First-principles data

Within PBEsol+DMFT, MnCo<sub>5</sub>Ga<sub>2</sub> (I4/mmm, #139) (-2% biaxial strain in the (110) plane) is found to have a largest long-lived d-shell local moment in the paramagnetic state of 3.219 Bohr magnetons and a largest equal-time local magnetic moment of any d shell of 3.455 Bohr magnetons.

Y3Ga2Al2N7 (R3m) was studied in r2SCAN meta-GGA, where its m<sub>h</sub>* (harmonic average over directions) equals 0.496 m0.

LiAu<sub>2</sub>F<sub>6</sub> (P321, #150) (on the lattice of LiCu2F6) was studied in r2SCAN meta-GGA, where its density of states within about 0.2 eV of the Fermi energy equals 0.376 states/eV per atom.

Within DFT (PBEsol), InSbS<sub>2</sub> (P4/mmm, #123) is found to have a computed band gap of 0.0 eV.

Within DFT-LDA, VSnPtSe6 (P3m1) is found to have a density of states within about 0.2 eV of the Fermi energy of 0.383 states/eV per atom, a spin polarization ratio near the Fermi energy of 69.73 % and a largest local magnetic moment (spin contribution) of 1.319 Bohr magnetons.

MgMn2C (R3m) was studied in r²SCAN+rVV10, where its volume per atom equals 12 Å³ per atom.

Sb<sub>8</sub>Se<sub>9</sub> (R-3m, #166) (-1% biaxial strain in the (0001) plane) was studied in HSE06 hybrid DFT, where its computed band gap equals 0.0 eV.

Within MACE-MPA-0 (machine-learned potential), SrMg<sub>2</sub>Zn<sub>6</sub> (Immm, #71) is found to have a bulk elastic modulus of 37 GPa.

Within r2SCAN meta-GGA, V<sub>3</sub>B<sub>4</sub> (Immm, #71) (at 6 GPa) is found to have a density of states within about 0.2 eV of the Fermi energy of 0.374 states/eV per atom.

Within r2SCAN meta-GGA, CaZn2S3 (C2/m) (remark: doubtful) is found to have an average electron effective mass of 0.50 m0.

Sc<sub>3</sub>CoRh<sub>2</sub>Pt<sub>6</sub> (C2/m, #12) (-3.6% biaxial strain in the (001) plane) was studied in r2SCAN meta-GGA, where its unit-cell parameter a equals 9.316 Å, its lattice parameter b equals 5.376 Å, its unit cell dimension c equals 6.986 Å, its mass density equals 14.90 g/cm^3, its average nearest-neighbor distance ⟨d<sub>NN</sub>⟩ equals 2.685 Å and its shortest bond length from Rh to its first coordination sphere equals 2.682 Å.

Within HSE06 hybrid DFT, Pb<sub>2</sub>ZnSnTe<sub>4</sub> (R3m, #160) is found to have a density of states within about 0.2 eV of the Fermi energy of 0.050 states/eV per atom.

CaPdO3 (P63/mmc) (at 12 GPa) was studied in r2SCAN meta-GGA, where its volume per atom equals 12 Å³ per atom.

Within r2SCAN meta-GGA, HfPd9Sn2 (P4/mmm) is found to have a heat of formation of -0.6 eV atom⁻¹.

Ba<sub>4</sub>IrS<sub>6</sub> (R-3c, #167) was studied in MACE-MPA-0 (machine-learned potential), where its heat of formation equals -1.5 eV atom⁻¹.

Pb<sub>2</sub>Hg<sub>3</sub>S<sub>4</sub>Se (R3m, #160) was studied in r2SCAN meta-GGA, where its heat of formation equals -0.3 eV atom⁻¹.

Ti<sub>2</sub>Co<sub>3</sub>NiAl<sub>10</sub> (Amm2, #38) (+0.8% uniaxial strain along [010]) was studied in HSE06 hybrid DFT, where its computed band gap equals 0.0 eV.

Pt<sub>3</sub>PdGe<sub>4</sub> (Pm, #6) (on the lattice of Pt3NiGe4) was studied in HSE06 hybrid DFT, where its density of states within about 0.2 eV of the Fermi energy equals 0.220 states/eV per atom.

Ti<sub>3</sub>ZrNb<sub>2</sub>GeSi<sub>2</sub> (Amm2, #38) was studied in HSE06 hybrid DFT (remark: doubtful: it includes the strain energy of another functional's geometry), where its heat of formation equals -0.8 eV atom⁻¹.

C<sub>5</sub>H<sub>4</sub>N<sub>2</sub>O<sub>2</sub> (P2<sub>1</sub>/m, #11) (-2% uniaxial strain along [010]) was studied in HSE06+D3, where its computed band gap equals 4.4 eV.

Hf<sub>4</sub>CN<sub>2</sub> (P1, #1) (P1 order with 75% unlike pairs) was studied in DFT (PBEsol), where its heat of formation equals -1.4 eV atom⁻¹.

Within r²SCAN-L, BaNb<sub>5</sub>O<sub>8</sub> (P4/m, #83) is found to have a volume per atom of 13 Å³ per atom.

Within HSE06 hybrid DFT, Ga<sub>2</sub>SnTe (I-42d, #122) is found to have a computed smallest direct gap of 0.609 eV.

Zr<sub>2</sub>MnCu (Immm, #71) (-3% biaxial strain in the (001) plane) was studied in MACE-MPA-0 (machine-learned potential), where its volume per atom equals 17 Å³ per atom.